DFT results

Task: estimate the DFT-r2SCAN result for a dilute Ca solute in Sc2C (space group P-3m1).
Answer: heat of solution of Ca on Sc's site 1.20 eV, heat of solution of Ca on Sc's site at saturation 1.20 eV, change of volume by one atom of Ca on Sc's site 7.8 Å³ and binding energy of Ca on Sc's site with a vacancy 0.38 eV